Compound; Symmetry; System; Theory; Result
Nb₅Ge₃; I4/mcm; (100) in-plane biaxial strain of -0.5%; r²SCAN+D3(BJ)-ATM; DOS within ~0.4 eV of EF 0.411 states/eV per atom
CaCrCoC2; I-4m2; spins parallel; DFT-PBEsol; "DOS within ~0.4 eV of EF 0.687 states/eV per atom; spin polarization near the Fermi level -4.37 %"